The F_O–Si_Ge center in hexagonal germanium dioxide (charge 0, spin 1/2, about C1 symmetry, nucleus: Ge with 3 O at 1.77 to 1.78 Å, with the most spin) was studied in PBEsol on HSE06 geometries (remark: this charge is never the stable one), where its ⁷³Ge NQCC (eQV_zz/h) equals -13.8 MHz and its spin density integrated over the atom's Voronoi cell equals 0.434 electrons.